DFT results

Q: What does r2SCAN+SOC give for the (001) surface of Au5Ag2In3 [C2/c] (5.2 Å film) (remark: doubtful)?
A: The density of states within about 0.2 eV of the Fermi level is 0.312 states/eV per atom.